Crystal; Case; Theory; Remark; Molecular adsorption energy (negative if bound) [eV]
amorphous SiO2 with 4.1×10¹⁴ OH/cm²; "HfCl4 adsorbed on a full inhibitor layer of bis(dimethylamino)dimethylsilane (bound by SiMe2(NMe2)2 + H* → SiC4H12N* + C2H7N; 2.1 per nm²), A = 1.45 nm² per cell"; r²SCAN+rVV10; "not checked against measurements; one patch of a glass that a learned potential made; the slab has a lower form"; -1.10